Computed values

[DFT (r2SCAN)] CoAl (Pm-3m), in tension along [111], other stresses relaxed (remark: run without spin, though a magnetic state lies lower at the highest stress): transverse strain (along [1-10], at 1% tensile strain) = -0.2 %, transverse strain (along [1-10], at 2.5% tensile strain) = -0.4 %, transverse strain (along [1-10], at 5% tensile strain) = -0.9 %, transverse strain (along [1-10], at 7.5% tensile strain) = -1.3 %, transverse strain (along [1-10], at 10% tensile strain) = -1.8 %, transverse strain (along [1-10], at 12.5% tensile strain) = -2.2 %
[DFT (r2SCAN)] amorphous mixed oxide of indium, gallium and zinc in the atomic proportions 1:3:6, O atom (of a hydroxyl; neighbours Zn at 2.03 Å (which has 4 O), Zn at 2.11 Å (5 O), In at 2.28 Å (5 O); H at 1.002 Å; 1.0 Å from the defect) at interstitial H (charge +1; as a hydroxyl; nearest metals Zn at 2.4 Å, Zn at 2.5 Å, Zn at 2.7 Å, Ga at 2.9 Å and In at 2.9 Å) (remark: such values missed their lab check; a learned potential made the glass): quadrupole coupling C_Q of ¹⁷O = -3.77 MHz, field-gradient asymmetry η = 0.27
[LAK] tetragonal Y2Cu2In (P4/mbm), r2SCAN-relaxed structure: product ρλ of resistivity and mean free path (constant mean free path, along a) = 17.8 ×10⁻¹⁶ Ω m², product ρλ of resistivity and mean free path (constant mean free path, along c) = 8.79 ×10⁻¹⁶ Ω m², product ρλ of resistivity and mean free path (constant mean free path, from the conductivity's mean over directions) = 13.3 ×10⁻¹⁶ Ω m²
[ωB97M-V//ωB97X-D3(BJ)] gas-phase dissociative electron attachment e⁻ + HfCp2(OH)2 → HfCp2(OH) + OH⁻ (remark: not checked against measurements): thermochemical threshold energy at 0 K = 3.15 eV
[harmonic transition-state theory on optB88-vdW//rev-vdW-DF2] reaction Ni(iPr-amd)2* → Ni(iPr-amd)* + iPr-amd* on Si-terminated NiSi2(111), iPr-amd: N,N'-diisopropylacetamidinate (remark: the same calculation in rev-vdW-DF2 missed its lab check on barriers; the path may rise further; only an estimate, as no saddle converged): log10 of the forward rate constant in s⁻¹ (200 °C) = -4.9, log10 of the forward rate constant in s⁻¹ (300 °C) = -1.7, log10 of the forward rate constant in s⁻¹ (400 °C) = 0.5, log10 of the backward rate constant in s⁻¹ (300 °C, per site at unit coverages) = -16.9, log10 of the reaction probability per collision from the gas (300 °C) = 0.0
[r2SCAN ΔSCF on r2SCAN+rVV10 geometries] Ru(0001) with one hcp-bound O atom per four top-layer Ru atoms (2×2 periodicity), N atom (bonded to 2 C and Mo; N-C 1.46 Å, N-Mo 1.96 Å) of intact adsorbed Mo(NMe2)4, θ = 0.99 nm⁻² (remark: not checked against measurements; partly dissociated, with a bond stretched by over 18%): core-level N 1s binding-energy shift (relative to N bonded to 2 C and Mo in gaseous Mo(NMe2)4, after adding the adsorbate-free surface's work function) = 0.28 eV, initial-state part of the N 1s shift (relative to N bonded to 2 C and Mo in gaseous Mo(NMe2)4, after adding the adsorbate-free surface's work function) = 2.74 eV, final-state (screening) part of the N 1s shift (relative to N bonded to 2 C and Mo in gaseous Mo(NMe2)4, after adding the adsorbate-free surface's work function) = -2.46 eV
[RPBE//rev-vdW-DF2] SiH3CH3* → CH3* + SiH3* on Ni-terminated δ-Ni2Si(100) (b < a < c) (remark: not checked against measurements): reaction energy (each species adsorbed separately) = 0.16 eV
[a collision-limit estimate on ωB97M(2)//PBE0-D3(BJ)] the gas-phase reaction Te(CF3)2 → Te(CF3) + CF3 (remark: not checked against measurements; spin-orbit coupling is treated only roughly): log10 of an upper bound on the high-pressure rate constant in s⁻¹ (200 °C) = -4.5, log10 of an upper bound on the high-pressure rate constant in s⁻¹ (300 °C) = -0.3, log10 of an upper bound on the high-pressure rate constant in s⁻¹ (400 °C) = 2.6
[hybrid DFT (HSE06)] bixbyite indium oxide, boron on the indium site (B_{In}), Wyckoff position 24d, 6 O neighbors, mean distance 2.19 Å, chemical potentials referenced to the elemental phases (Δμ_i = 0) (remark: not checked against measurements): formation energy with Fermi level in mid gap = 0.12 eV, most stable charge with Fermi level in mid gap = 0.00 e, formation energy with Fermi level at valence band top (charge +4) = -3.15 eV, formation energy with Fermi level at valence band top (charge +2) = -2.19 eV, formation energy with Fermi level at valence band top (charge 0) = 0.12 eV
[DFT (r2SCAN)] β-Ga2O3:Sn (C2/m) with [Sn] = 3.2×10²¹ cm⁻³ (8.33% of the Ga sites), periodic array of neutral dopants, site beside 6 O, at the undoped r2SCAN lattice, site symmetry m (remark: not checked against measurements): lattice strain along a if the cell were freed = 1.522 %, lattice strain along b if the cell were freed = 1.384 %, lattice strain normal to a and b if the cell were freed = 1.120 %, linear lattice strain per dopant density = 4.23 Å³, calculated change in the band gap from the dopants' lattice strain alone = -0.320 eV
[ωB97M-V//PBE0-D3(BJ)] gas-phase reaction SiMe3(NHSiMe3) + NH3 → SiMe3(NH2) + SiMe3(NH2) (remark: not checked against measurements): reaction enthalpy at 298 K = 16.5 kJ/mol, Gibbs energy of reaction at 298 K and 1 bar = 5 kJ/mol, Gibbs energy of reaction at 500 K and 1 bar = -5 kJ/mol, Gibbs energy of reaction at 700 K and 1 bar = -16 kJ/mol
[B3LYP-D4/C-PCM with 12 explicit outer waters] aqueous [Bi(NH3)2(H2O)6]³⁺, dodecahedral, singlet: mean bond length from Bi to ammonia = 2.453 Å, mean bond length from Bi to water = 2.611 Å, number of hydrogen bonds donated to the outer waters = 14, number of hydrogen bonds accepted from the outer waters = 3
[scalar-relativistic r2SCAN] neutral Xe atom interacting with a neutral Ir atom in vacuum, lowest electronic state found, classical scattering, repulsive part of the potential, vs. center-of-mass energy (remark: not checked against measurements): momentum-transfer cross section (at 100 eV) = 5.78 Å², momentum-transfer cross section (at 300 eV) = 3.84 Å², momentum-transfer cross section (at 1000 eV) = 2.23 Å², momentum-transfer cross section (at 3000 eV) = 1.25 Å²
[B2GP-PLYP-D3(BJ)//ωB97X-D3(BJ)] the gas-phase ion-pair formation e⁻ + MoO2MeCl → MoO2Me⁺ + Cl⁻ + e⁻ (remark: not checked against measurements): thermochemical threshold energy at 0 K = 9.44 eV
[scalar-relativistic r2SCAN] neutral K atom interacting with a neutral Pt atom in vacuum, most stable electronic state found: energy of the next electron configuration found above the lowest (2.2 Å apart) = 0.50 eV
[HSE06 on r2SCAN geometries] amorphous mixed oxide of indium, gallium and zinc in the atomic proportions 1:2:1, O atom (neighbours Ga at 1.84 Å (which has 4 O), Zn at 1.92 Å (4 O), In at 2.06 Å (5 O); 2.42 Å from the defect) at interstitial H (charge 0; as H on metal; nearest metals Zn at 1.8 Å, Ga at 2.5 Å, Ga at 2.9 Å, Ga at 3.0 Å and Ga at 3.1 Å) (remark: a learned potential made the glass; this form is never the stable one in HSE06): net s spin on the atom (in its PAW sphere) = 0.005 electrons, net p spin on the atom (in its PAW sphere) = 0.054 electrons
[PBEsol on HSE06 geometries] silicon, silver at a substitutional site (Ag_{Si}), charge -2, spin 1/2, about C1 symmetry, nucleus: Si with 4 Si at 2.36 to 2.37 Å, 7.64 Å from the atom with the most spin: net spin on the atom (in its Voronoi cell) = 0.024 electrons
[hybrid DFT (HSE06)] normal Si–Si bond in the vicinity of the Si0.5Ge0.5(001)/SiO2 interface (Si0.5Ge0.5 at the in-plane lattice constant of Si), 1.4 Å into the Si0.5Ge0.5 from interface 1, at a site bonded to 1 Ge + 1 O + 2 Si (remark: one site in one model; one charge is only metastable; this method missed its lab check): transition level above valence band of amorphous SiO2 (0/-1) = 4.86 eV, transition level below conduction band of amorphous SiO2 (0/-1) = 2.61 eV
[ωB97M-V//r2SCAN+rVV10] clean anatase TiO2(101) with adsorbed CF3COOH, associative (non-dissociative) adsorption at 0.86 nm⁻² (remark: not checked against measurements): adsorption energy (negative if bound) = -1.26 eV
[DFT (r2SCAN)] low-density amorphous InGaZnO4 (5.53 g/cm³), Zn atom (bonded to 4 O at 1.96 to 2.07 Å), pristine, quenched model 5 (remark: such values missed their lab check; a learned potential made the glass): quadrupole coupling C_Q of ⁶⁷Zn = 41.1 MHz, field-gradient asymmetry η = 0.27
[DFT (LDA)] HfO2:(Sc,Ta) in the polar Pca2₁ phase, on 3.12% and 3.12% of cation sites respectively, σ = 0, Hf30ScTaO64 SQS (one configuration), homogeneous P reversal through Pbcm, O anions traversing the metal planes (remark: the same calculation in r2SCAN+rVV10 missed its lab check; real films switch at far lower fields): intrinsic coercive field from the path's steepest slope (forward) = 18.3 MV/cm, intrinsic coercive field from the path's steepest slope (backward) = 18.3 MV/cm
[LC-ωPBE-D3(BJ)/SMD//B3LYP-D4] Si–N bond-breaking reaction between OH⁻ and a cluster mimicking silicon nitride (Si(NHSiH3)(NH2)2-NH2) under aqueous conditions, associative attack at 1 molar etchant, with 3 more water molecules included explicitly (remark: this method missed its lab check; the change with temperature is unreliable; ωB97M-V's Si-N barriers are far below those from measured etch rates): log10 of the Eyring rate per bond in s⁻¹ (80 °C, 1 mol/L of etchant) = 1.4
[PBEsol ΔSCF on HSE06 geometries] HfO2/SiO2/(110) Si heterostructure, mean line of the regular Si atoms inside the amorphous SiO2 on the channel's upper face in a stack (remark: one small model of the interface; the frozen core made Si's shifts 12% too large in test molecules; includes this model's interface dipole): core-level Si 2p binding-energy shift (relative to the mean line inside the Si) = 3.07 eV
[r2SCAN + Boltzmann transport] thin TiN layer, melted and quenched, on top of an fcc-Rh(111) surface, layer areal density 44 atoms/nm², average of 2 samples, 100 Å² in-plane cell (remark: this method missed its lab check; a learned potential made the layer; so thin a layer can crystallize, which makes the result depend on the cell): diffuseness 1 - p of electron scattering (share of drift momentum lost, 0 if specular) = 0.818, added resistivity times thickness per surface of a thick film = 4.24 μΩ cm nm